the aqueous equilibrium [Sn(C3H4N2)(H2O)3]²⁺ + C3H4N2 ⇌ [Sn(C3H4N2)2(H2O)3]²⁺ (ligand, in any protonation state: pyrazole) was studied in r²SCAN-D4/SMD//B3LYP-D4 with 12 explicit outer waters (remark: the same calculation in ωB97M-V/SMD missed its lab check; the method's mean absolute error on like measurements is 2.9 log units; a structure keeps a stray imaginary mode), where its log10 of the binding constant at 25 °C equals -2.0.